Relaxed structures from a DFT study of CO adsorbed on bare zinc-blende ZnS(110)

They can include metastable forms and reference structures, such as a clean host or a free molecule. Learned potentials proposed many of the starting structures, and made any amorphous part.

A slab (COS30Zn30), relaxed in r2SCAN+rVV10 with the first 24 atoms held:
62
Lattice="11.3905 0 0 0 10.7391 0 0 0 25" pbc="T T F"
S 1.899 3.935 5
S 5.695 3.935 5.001
S 9.492 3.935 5
S 1.899 9.304 5
S 5.695 9.304 5.001
S 9.492 9.304 5
Zn 0 5.002 5.55
Zn 3.797 5.002 5.551
Zn 7.594 5.002 5.551
Zn 0 10.371 5.551
Zn 3.797 10.371 5.551
Zn 7.594 10.371 5.551
S 0 1.351 7.039
S 3.797 1.351 7.039
S 7.594 1.351 7.039
Zn 1.899 2.704 6.959
Zn 5.695 2.704 6.959
Zn 9.492 2.704 6.959
S 0 6.721 7.039
S 3.797 6.72 7.039
S 7.594 6.72 7.039
Zn 1.899 8.074 6.959
Zn 5.695 8.073 6.959
Zn 9.492 8.074 6.959
S 1.897 4.011 8.927
S 5.698 4.011 8.927
S 9.493 4.008 8.934
Zn 0 5.376 8.936
Zn 3.797 5.372 8.933
Zn 7.595 5.376 8.937
S 1.896 9.369 8.931
S 5.699 9.369 8.93
S 9.493 9.367 8.936
Zn -0.001 10.734 8.931
Zn 3.798 10.722 8.93
Zn 7.596 10.734 8.931
S 3.798 1.343 10.797
S 0.002 1.35 10.824
S 7.594 1.35 10.824
S 0.013 6.724 10.836
S 3.798 6.722 10.83
S 7.583 6.724 10.835
Zn 1.91 2.694 10.879
Zn 5.686 2.694 10.879
Zn 9.493 2.7 10.898
Zn 1.917 8.098 10.917
Zn 5.679 8.098 10.916
Zn 9.494 8.064 10.909
Zn 0.002 4.993 12.305
Zn 3.798 4.996 12.299
Zn 7.596 4.994 12.304
Zn 0.003 10.368 12.312
Zn 7.595 10.367 12.312
Zn 3.799 10.575 12.538
S 1.904 3.917 12.854
S 5.693 3.918 12.853
S 9.494 3.928 12.863
S 1.91 9.327 12.863
S 5.687 9.326 12.863
S 9.494 9.304 12.863
C 3.818 1.126 14.293
O 3.84 1.598 15.31
